Benchmark for Pr3Ni13B2 (P6/mmm)

### Lattice constant a
| source | value | notes |
|---|---|---|
| DFT-PBE | 5.039 Å | calculated |
| lab | 5.019 Å | 298 K |
| lab | 5.048 Å | 298 K |

### Lattice constant c
| source | value | notes |
|---|---|---|
| DFT-PBE | 10.92 Å | calculated |
| lab | 10.96 Å | 298 K |
| lab | 10.929 Å | 298 K |